r2SCANh run on orthorhombic Sn₁₅GeO₃₂ in #69 finished: average volume per atom = 12 Å3/atom
r2SCAN+rVV10 run on cubic CuPt₂Se₄ in #227 finished: calculated bandgap = 0.0 eV